DFT results

Calculations on ferroelectric LiNbO3 in R3c with DFT-PBE yield an elastic constant C44 of 31.80 GPa, a Poisson's ratio (Hill average) of 0.321, a longitudinal speed of sound in a polycrystal of 5.901 km/s, a transverse speed of sound in a polycrystal of 3.029 km/s and an elastic Debye temperature of 455.1 K. Experimentally, it has a C44 of 60 GPa (single crystal, constant field), a Poisson's ratio of 0.258 (trigonal, single crystal, 293 K, Hill average of single-crystal constants, adiabatic, resonance), a longitudinal speed of sound of 6570 m/s, a transverse speed of sound of 3.57 km/s and a Debye temperature of 560 K (calorimetric, approximate; same value from elastic constants). With DFT-PBE, we obtain for LaGaO3 (lanthanum gallate) in Imma a calculated band gap of 3.15 eV. Experimentally, LaGaO3 (orthorhombic perovskite, Pnma) has a band gap of 4.4 eV.